Computed values

| Formula | Symmetry | Case | Theory | Result |
|---|---|---|---|---|
| monoclinic InLa₂SrN | P2/m | aluminum substitutional on indium (AlIn), sublattice concentration 1/6 | r2SCAN | near-Fermi-level density of states (DOS, window half-width ≈ 0.4 eV) 0.505 states/eV per atom |
| hexagonal W₆P₅N | P6̄2m | - | mBEEF | near-Fermi-level density of states (DOS, window half-width ≈ 0.4 eV) 0.439 states/eV per atom; mixing enthalpy with respect to P6̄m2 WN and P6̄m2 WP 116.9 meV per atom |